F interstitial in amorphous In-Ga-Zn-O (In:Ga:Zn = 1:2:1), site where it relaxes to a fluoride ion in charge state -1, F coordinated to two Ga atoms at 1.94 and 2.03 Å, E_F at the CBM, relative to ½F2 by HISS (remark: a learned potential made the glass; not checked against measurements; one site in one model) → formation energy in charge state -1 -4.26 eV
H_O in a-InZnO (In:Zn = 2:1), site-averaged, Fermi level at the conduction band minimum (n-type limit), ½O2 and ½H2 references by DD-PBE0 (remark: a learned potential made the glass; not checked against measurements; some of its traps are shallow in r2SCAN, and may ionise in a larger cell) → formation energy in charge state -1 4.32 eV